Simulation summary

When Ag substituting for Ir at the Σ5 (310)[001] symmetric tilt grain boundary in CsCl-type IrAl (substituting for Ir 2.1 Å from the boundary plane, one solute atom per 0.85 nm²) is calculated with r²SCAN (remark: not checked against measurements), the ΔE<sub>seg</sub> from a substitutional site in bulk IrAl (negative = attractive) is -0.46 eV.